First-principles data

Task: estimate the optB88-vdW result for rhombohedral ScZrP2 (R-3m, #166) (+1.2% uniaxial strain parallel to [0001]).
Answer: calculated band gap E_g 0.00 eV

Task: estimate the TM result for monoclinic La4BiAs2Te (P2/m, #10).
Answer: calculated band gap E_g 0.00 eV

Q: What does HISS give for monoclinic Ag2NiAu9 (C2/m, #12)?
A: The calculated band gap E_g is 0.00 eV.

Task: estimate the r²SCAN result for tetragonal AuAlGeSe4 (I-4, #82).
Answer: calculated band gap E_g 1.26 eV

Task: estimate the HSE06 result for orthorhombic tantalum(V) nitride (-1.5% uniaxial strain parallel to [001]).
Answer: calculated band gap E_g 2.25 eV

Task: estimate the MS-B86bl result for Be3Hg3SeTe5 (P3m1) (+2% uniaxial strain along [0001], other dimensions held).
Answer: calculated band gap E_g 0.00 eV

Task: estimate the HSE06 result for Mg4SSe3 (Pmm2).
Answer: calculated band gap E_g 3.62 eV

Task: estimate the rev-vdW-DF2 result for trigonal Li2TeCl6 (P-31m, #162) (67% unlike-species pairs, P-31m ordering).
Answer: calculated band gap E_g 2.62 eV

Q: What does BEEF-vdW give for orthorhombic TiCuGa2 (Cmcm, #63) (in the ScCuGa2 lattice)?
A: The calculated band gap E_g is 0.00 eV.

Task: estimate the HSE06 result for Sr2IrRhZn4 (Amm2) (+2.25% shear strain between [001] and [100]).
Answer: calculated band gap E_g 0.00 eV

Task: estimate the HSE06+D3(BJ) result for orthorhombic Mo2TaVSe8 (Pmm2, #25).
Answer: calculated band gap E_g 0.00 eV

Task: estimate the HSE06 result for Sr3V2O8 (C2) (+1.6% biaxial strain in the (001) plane).
Answer: calculated band gap E_g 5.22 eV
In the lab, unstrained Sr3V2O8 (rhombohedral, R-3m) shows an optical gap of 3.85 eV (fundamental absorption boundary, optical absorption).

Task: estimate the HISS+SOC result for C30H20OS (P-1).
Answer: calculated band gap E_g 1.98 eV

Q: What does HSE06@PBE give for defect chalcopyrite mercury gallium selenide (uniaxially strained by +3% along [001], zero transverse strain)?
A: The calculated band gap E_g is 1.70 eV.
Experiment gives unstrained HgGa2Se4 (defect chalcopyrite, I-4) a band gap of 1.95 eV (298 K).

Q: What does OFR2 give for monoclinic MoZrW2C4 (P2/m, #10)?
A: The calculated band gap E_g is 0.00 eV.

Task: estimate the HSE06 result for rhombohedral strontium hafnate (R-3c, #167).
Answer: calculated band gap E_g 5.75 eV
In experiments on SrHfO3 (cubic perovskite, Pm-3m), the band gap is 6.1 eV.

Task: estimate the HSE06+D3 result for tetragonal carbon diselenide (P4_2/mnm, #136).
Answer: calculated band gap E_g 3.19 eV

Q: What does HSE06 give for orthorhombic PtAuPb2 (Pmma, #51)?
A: The calculated band gap E_g is 0.00 eV.

Task: estimate the HSE06 result for NpCo2Si2 (I4/mmm).
Answer: calculated band gap E_g 0.00 eV

Task: estimate the HSE03 result for tetragonal Mg4Bi2N (I4/mmm, #139).
Answer: calculated band gap E_g 0.00 eV

Q: What does r²SCAN give for tetragonal HfWO4 (P4/nmm, #129) (+2% (001) biaxial strain, out-of-plane dimension fixed)?
A: The calculated band gap E_g is 0.00 eV.

Q: What does LDA (VWN) give for MgPb3S2SeTe (I4mm) (-0.8% uniaxial strain along [110])?
A: The calculated band gap E_g is 0.67 eV.

Q: What does B3LYP give for tetragonal ScSiGeTaO8 (I-4m2, #119) (+1.6% equibiaxial strain in (001))?
A: The calculated band gap E_g is 5.66 eV.

Q: What does PBEsol give for orthorhombic Zr2CrMnCo2 (Cmcm, #63) (+3% equibiaxial strain in (100)) (remark: doubtful)?
A: The calculated band gap E_g is 0.00 eV.